Calculated properties

At the band alignment in G0W0 (on r2SCAN's bands) level, a (131)-oriented orthorhombic Bi2TeO6 surface in Cmce (remark: about 1.7 eV more on a face of like energy; the crystal distorts in a learned potential) shows a G₀W₀ band-edge margin for HER at pH 7 of -0.62 eV.